Simulation summary

With r2SCAN+rVV10, we obtain for Mg2CdPd3Zn2 (Immm) a formation energy of -0.5 eV per atom.
Calculations on ordered RuRh₂In₀.₅Ga₂.₅ (#139) with GGA-PBEsol yield a formation energy of -0.5 eV per atom.